MgZnO₂(101̄0) (space group R3̄m, No. 166) (film 4.4 angstroms in thickness) was studied in LDA, where its ionization energy equals 3.98 eV.

TiVNb₂O₈ (space group Immm, No. 71) was studied in PBEsol, where its volume equals 10.9 Å³ per atom.